Simulation summary

## non-polar orthorhombic (Pbcn) HfO2 with Zr on 25% of the cation sites, with the dopants filling adjacent cation planes in turn, normal to the polar phase's b axis, stress-free, Hf24Zr8O64 cell
r2SCAN+rVV10 results
remark: not checked against measurements
energy relative to the polar o-phase (Pca2_1): 77.1 meV per formula unit

## monoclinic-phase (001) HfO2 on top of a-SiO2, Si atom (bonded to 4 O at 1.61 to 1.68 Å; 3.3 Å from the defect's centre; 0.6 Å into the amorphous SiO2 from the interface) at an O vacancy with added 2 H (charge +4; 0.9 Å into the amorphous SiO2 from the interface) in a stack
HSE06 ΔSCF results
remark: atoms' shifts narrowly missed their lab check; one small model of the interface; includes a wider rearrangement of the stack; atoms move off their sites; the passivant doesn't stay bonded at the defect; the defect has rebonded away from its first site; the frozen core made Si's shifts 12% too large in test molecules
core-level shift (CLS) of Si 2p from its mean binding energy inside the pristine (defect-free) amorphous SiO2: 0.39 eV

## B substituting for Si at the (131) twin boundary in C54 TiSi2, 1.37 solute atoms per nm², with a the shortest axis and c the longest
r2SCAN results
remark: not checked against measurements
E_seg (best site, relative to the matching site in bulk TiSi2, negative if bound): -1.08 eV

## wurtzite Al0.67Sc0.33N alloyed with Lu at 8.33% of the cation sites, stress-free, one quasi-random Al28Sc16Lu4N48 cell, single domain
LDA results
remark: not checked against measurements
second-order elastic constant C11: 287 GPa
second-order elastic constant C12: 160 GPa
second-order elastic constant C13: 143 GPa
second-order elastic constant C33: 167 GPa
second-order elastic constant C44: 101 GPa

## the gas-phase ion-pair formation e⁻ + SeCl(SH) → SeCl⁺ + SH⁻ + e⁻
B2GP-PLYP-D3(BJ)//ωB97X-D3(BJ) results
remark: not checked against measurements
minimum energy thermochemically required for the reaction at 0 K: 9.42 eV

## reaction TeO2Cl2(g) + e⁻ → TeOCl2⁻(g) + O(g)
B2GP-PLYP-D3(BJ)//ωB97X-D3(BJ) results
remark: not checked against measurements
minimum energy thermochemically required for the reaction at 0 K: -0.79 eV

## inverse spinel Zn2SnO4 in P4122, Ag_{Sn}
DD-RSH-CAM results
r_min(Ag–O), charge state q = -2: 2.12 Å
off-center displacement of Ag (charge state -2): 0.04 Å
r_min(Ag–O), charge state q = -3: 2.31 Å
off-center displacement of Ag (charge state -3): 0.18 Å

## diamond cubic Si in Fd-3m, Mo_{i}, in its lowest form at each charge
DD-r2SCAN results
relaxation volume in charge state +1 with the Fermi level at the valence band maximum: 5.2 Å³
relaxation volume in charge state +1 with the Fermi level at the conduction band minimum: 2.5 Å³
dΔE_f/dε for (001) in-plane biaxial strain (positive in tension), q = +1, εF = 0 at the VBM: -41 meV/%
strain derivative of the defect formation energy for uniaxial stress along [110] (tensile strain positive), charge state +1, EF at the VBM, minimum over defect orientations: -19 meV/%
maximum strain derivative of the defect formation energy over orientations, uniaxial tension along [110], charge state +1, Fermi level at the VBM: -19 meV/%

## polar orthorhombic (space group No. 29) ZrO2 with Ge on 6.25% of cation sites and uncompensated V_O on 3.12% of the O sublattice, stress-free, one quasi-random Zr30Ge2O62 cell, uniform polarization reversal with oxygen crossing the cation planes, through Pbcm
PBEsol results
remark: not checked against measurements
energy barrier for polarization reversal: 123.3 meV per formula unit
E_reversed − E_initial (dopants fixed in place): -2.2 meV per formula unit
half of the polarisation reversal 2P_s along the c-axis: 70.5 μC cm⁻²

## alpha-quartz SiO2, O_{i}, in its lowest form at each charge
DD-r2SCAN results
remark: the supercell may bias an open shell's anisotropy; not checked against measurements
dΔE_f/dε for (001) in-plane biaxial strain (positive in tension), q = -1, εF = 0 at the VBM: -31 meV/%
strain derivative of the defect formation energy for uniaxial stress along [100] (tensile strain positive), charge state -1, EF at the VBM, minimum over defect orientations: -39 meV/%
maximum strain derivative of the defect formation energy over orientations, uniaxial tension along [100], charge state -1, Fermi level at the VBM: 13 meV/%

## the gas-phase reaction Hf(CH3O)(MeCp)2(CH3) + SiH(NH2)3 → HfH(CH3O)(MeCp)2 + Si(CH3)(NH2)3, second reactant: a molecular model of a hydride on nitride; surface modeled: silicon nitride
PBE0-D3(BJ)//ωB97X-D3(BJ) results
remark: not checked against measurements
reaction enthalpy ΔHr (298 K): -28.4 kJ mol⁻¹

## YReB4 in Pbam, r2SCAN structure, axes c < a < b
PBEsol results
vF (Fermi-surface average): 3.35 ×10⁵ m/s

## polar orthorhombic ZrO2 (space group 29) with cation-site Sc at 6.25% and compensating O vacancies on 1.56% of the O sublattice, (001) film at -3% biaxial strain, one quasi-random Zr30Sc2O63 cell, single domain, axis 1 the long one and 3 along the polarization as counted from fluorite
r2SCAN results
remark: not checked against measurements
second-order elastic constant C11: 440 GPa
second-order elastic constant C22: 387 GPa
second-order elastic constant C33: 423 GPa
second-order elastic constant C23: 161 GPa
second-order elastic constant C13: 139 GPa
second-order elastic constant C12: 212 GPa

## amorphous In-Zn oxide (In:Zn = 1:3), O atom (neighbours Zn at 1.95 Å (which has 4 O), Zn at 2.00 Å (4 O), Zn at 2.03 Å (4 O), Zn at 2.10 Å (4 O)), defect-free, quenched sample 4, 1 eV broadening, energy scale calibrated to ZnO's measured peak
r2SCAN with a full core hole results
remark: not checked against measurements; a learned potential made the glass
O K-edge XANES peak height (absolute cross section, peak 1 of 2): 1.35 Mb
maximum cross-section σ_max of O K-edge absorption peak 2 of 2: 0.62 Mb

## Mo(110) with a terrace F coverage of 3.6 nm⁻², etch step *MoF4 + *F → MoF5(g) (the Mo is an adatom, and takes F from the terrace), 1.12 nm² cell
r2SCAN+rVV10 results
remark: not checked against measurements; a higher saddle may lie on the way
activation barrier: 0.95 eV
activation energy of the reverse reaction, measured from the adsorbed products: 0.16 eV

## Ru(C6H6)(chd) adsorbed on Al-terminated RuAl(100), chd: 1,3-cyclohexadiene
detailed balance with unit sticking on r2SCAN+rVV10//rev-vdW-DF2 results
remark: the same calculation in rev-vdW-DF2 missed its lab check on binding energies
log10 of the rate constant for desorption in s⁻¹ at 200 °C: 10.7
log10 of the rate constant for desorption in s⁻¹ at 300 °C: 11.8
log10 of the rate constant for desorption in s⁻¹ at 400 °C: 12.5

## anatase (TiO2), Fe_{Ti}, charge -2, spin 2, about D2d symmetry, nucleus: Ti with 6 O at 1.87 to 2.02 Å, 3.02 Å from the atom with the most spin, mean of 4 alike
DD-PBE0 on HSE06 geometries results
remark: not checked against measurements
⁴⁷Ti QCC: 3.44 MHz

## gas-phase reaction SiH3N(C(CH3)(NCH3))(CH3) → SiH3N(C(CH3)(N))(CH3) + CH3
PBE0-D3(BJ) results
remark: not checked against measurements
heat of reaction, ΔH, at 298 K: 324.3 kJ mol⁻¹
reaction entropy at 298 K and 1 bar: 161 J/(mol K)

## Mg_In point defect in suspended monolayer InSe
rev-vdW-DF2 results
remark: a lower bound, as the guest's own compounds aren't counted; not checked against measurements
formation energy E_f of the neutral defect in the In-rich limit, relative to hcp Mg: -0.15 eV
formation energy E_f of the neutral defect in the Se-rich limit, relative to hcp Mg: -1.04 eV

## adsorbed MoO2(HBr)(NH2)Br on β-phase Mo2N(001) with a mixed Mo–N termination
rev-vdW-DF2 results
remark: this method missed its lab check; some starts fell apart, so it may be short-lived
formation energy relative to Mo(s), HBr(g), NH3(g), H2O(g) and H2(g): -5.89 eV

## monoclinic (P21/c) ZrO2 with Sc on 6.25% of the cation sites and Ta on 6.25% of the cation sites, stress-free, one quasi-random Zr28Sc2Ta2O64 cell
HSE06 results
remark: not checked against measurements
calculated band gap (counting any defect levels): 5.14 eV

## amorphous Al2O3 with 7.2 OH/nm², H2 adsorbed on a full inhibitor layer of (diethylamino)trimethylsilane (bound by SiMe3(NEt2) + H* → SiC3H9* + C4H11N; 2.7 per nm²), 1.11 nm² cell, gas at 10 Pa
transition-state theory on optB88-vdW//r2SCAN+rVV10 results
remark: r2SCAN+rVV10 missed its lab check on layers' densities and losses; one patch of a glass that a learned potential made; the slab has a lower form
base-10 logarithm of the equilibrium fractional coverage of the intact adsorbate at 250 °C, without reactions: -7.7

## amorphous InGaZnO4 of low density (5.53 g/cm³), O atom (neighbours Ga at 1.82 Å (which has 3 O), Zn at 1.89 Å (4 O), Zn at 1.97 Å (4 O); 3.32 Å from the defect) at an O vacancy (charge +1; the missing O was bonded to 2 In and 1 Ga; nearest metals In at 2.0 Å, Ga at 2.0 Å, In at 2.7 Å, Ga at 2.9 Å and Zn at 3.3 Å)
HSE06 on r2SCAN geometries results
remark: a learned potential made the glass; this form is never the stable one in HSE06
Ns↑ − Ns↓ in the atom's PAW sphere: 0.004 electrons
np↑ − np↓ within the atomic PAW sphere: 0.060 electrons

## breakup of the free negative ion HfCl(OH)2⁻ into Hf(OH)2 and Cl⁻ fragments
ωB97M-V//ωB97X-D3(BJ) results
remark: not checked against measurements
ΔE of dissociation at 0 K: 2.19 eV